{"compound": "bare Ru(0001) versus methylated amorphous SiO2 (a model of SiOCH), with 2.8 Si-CH3 and 1.4 OH per nm²", "system": "initial uptake of RuO4 after the inhibitor butanal (100 Pa; a full layer wherever it stays), precursor partial pressure 10 Pa", "method": "transition-state theory on rev-vdW-DF2//r2SCAN+rVV10 (no better than guessing on published processes)", "remark": "this method missed its lab check on sticking probabilities; first steps on ideal surfaces, not a film's selectivity; one patch of a glass that a learned potential made; the slab may have a lower form; this approach missed its lab check on selectivity; uptake on SiOCH may be too low", "log10 of the Ru(0001)/SiOCH uptake rate ratio at 150 °C": 12.9, "log10 of the Ru(0001)/SiOCH uptake rate ratio at 250 °C": 10.4, "log10 of the Ru(0001)/SiOCH uptake rate ratio at 350 °C": 8.5}